Simulation summary

Within PBEsol, Zr3HfCN2 [Imm2] is found to have a ΔHf of -1.4 eV per atom.
Li4Rb2PSb [Pmm2] was studied in optPBE-vdW, where its ΔHf equals -0.6 eV per atom.
ZnCdMgSe3 [P6_3mc] was studied in r2SCAN, where its ΔHf equals -1.0 eV per atom.
Within PET-MAD-S 1.6+D3(BJ) (machine-learned potential), ordered Hg0.2Zn0.8S [I-4m2] is found to have a ΔHf of -0.9 eV per atom.
Within MS2, Pt2TaAg [Pmm2] (remark: doubtful: it includes the strain energy of another functional's geometry) is found to have a ΔHf of -0.3 eV per atom.
Mg2Cd2SeS3 [C2] was studied in PBEsol, where its ΔHf equals -1.0 eV per atom.
HgRbCsF6 [P3m1] was studied in r2SCAN, where its ΔHf equals -2.0 eV per atom.
Ta3HfCN3 [P3m1] was studied in PBEsol, where its ΔHf equals -1.2 eV per atom.